Zr₅Ge₃B [P6₃/mcm, hexagonal]; DFT (r2SCAN); nearest neighbours (Zr–B) 2.42 Å; nearest neighbours (Zr–Ge) 2.81 Å; nearest neighbours (Zr–Zr) 2.83 Å
Zr6RuPt [I4/mmm]; DFT (r2SCAN); nearest neighbours (Zr–Pt) 2.86 Å; nearest neighbours (Zr–Ru) 2.86 Å; nearest neighbours (Zr–Zr) 3.12 Å